Computed values

Compound  Symmetry  Functional  Result
monoclinic Cd$_3$Te$_{16}$Tl$_8$Zn$_9$  P2  Boltzmann equation in r2SCAN  average frequency-normalised phonon broadening at room temperature at the r2SCAN level 23.0 %
BiAsO4  P21/m  hybrid DFT (HSE06)  calculated E$_g$ (direct) 5.00 eV; calculated electronic band gap E$_g$ with SOC included 4.36 eV